ordered Sn1.5Ge0.5SiN4 in Pm
functional: DFT (PBE)
calculated widest DOS gap near the Fermi level E_F: 1.150 eV
calculated gap between the highest occupied and lowest unoccupied levels: 1.150 eV

ordered GeS0.25Se0.25Te0.5 in Pm, neutral Te vacancy (site 1 of 2), 32-atom cell, from the pure elements
functional: PW91
remark: doubtful: it includes the strain energy of another functional's geometry
formation enthalpy: 1.82 eV